When Hf3ZrO8 in I-42m is calculated with DFT (PBEsol), the conduction-band effective mass is 0.84 m_0.
We ran DFT-LDA on SnSi3O8 in Immm and found that its conduction-band effective mass is 0.34 m_0.
We ran DFT-LDA on YScAlN3 in Imm2 (remark: doubtful) and found that its conduction-band effective mass is 0.28 m_0.
We ran GFN1-xTB (tight binding) on ordered W₀.₅Mo₀.₅S₂ in No. 160 (+1% axial strain in the [112̄0] direction) (remark: doubtful: it relaxed to a cell whose proportions differ from the given one's by over 8%) and found that its conduction-band effective mass is 0.84 m_0.
When ordered Ge₀.₃₁₂₅Si₀.₆₈₇₅ in No. 6 is calculated with GFN1-xTB (tight binding) (remark: doubtful), the conduction-band effective mass is 0.38 m_0.
When ordered Ge₀.₅Si₀.₅O₂ in No. 9 (+2% biaxial (100) strain at constant perpendicular cell length) is calculated with DFT (PBEsol), the conduction-band effective mass is 0.54 m_0.
We ran r2SCAN meta-GGA on BaSrTi₂O₆ in No. 123 (-0.5% biaxial strain parallel to (110)) and found that its conduction-band effective mass is 0.62 m_0.
When theta-Al₂O₃ (uniaxial [010] strain of +4.5%, laterally clamped) is calculated with DFT (PBEsol), the conduction-band effective mass is 0.34 m_0.
We ran DFT (PBE) on RbCaInP2 in P-4m2 and found that its conduction-band effective mass is 0.21 m_0.
When Al₆As₅Sb in No. 8 is calculated with WC, the conduction-band effective mass is 0.14 m_0.
When pyrite-type SnO₂ in No. 205 (+2% biaxial strain parallel to (111)) is calculated with DFT (PBE), the conduction-band effective mass is 0.09 m_0. Experimentally, unstrained SnO2 (P42/mnm) has an electron mass of 0.3 m_e (density-of-states).
When SnGeSi2O8 in C2 is calculated with DFT (PBEsol), the conduction-band effective mass is 0.60 m_0.